First-principles data

[DFT (PBEsol)] La2OSe2 (Cmc21): computed Eg = 1.77 eV
[optPBE-vdW] HfSb2 (I4/mcm), (101) surface, 6.8 Å film: computed Eg = 0.00 eV
[r²SCAN+D3(BJ)] Ca2ZnGa6 (C2/m), (110) surface, 10.1 Å film: computed Eg = 0.00 eV
[HSE12] MgTe, (010) film, about 14 Å thick, with Se for the outermost Te: computed Eg = 3.14 eV